First-principles data

| crystal | space group | functional | result |
|---|---|---|---|
| Ni3Bi2S2 | R-3m, no. 166 | r2SCAN | unscreened plasma energy of the conduction electrons 4.84 eV; minimum principal-axis bare plasma energy ħω_p,min 4.74 eV; lowest plasmon energy 18.94 eV; plasmonic figure of merit −ε′/ε″ at 633 nm 0.04; absorptance averaged over the solar spectrum in the opaque limit 41 %; visible light transmission (VLT) through a 10 nm film 22 % |
| TaPd9Sn2 | P4/mmm, no. 123 | r2SCAN | unscreened plasma energy of the conduction electrons 2.31 eV; minimum principal-axis bare plasma energy ħω_p,min 1.58 eV; plasmonic figure of merit −ε′/ε″ at 633 nm 0.09; absorptance averaged over the solar spectrum in the opaque limit 38 %; visible light transmission (VLT) through a 10 nm film 14 %; hyperbolic bandwidth 0.00 eV |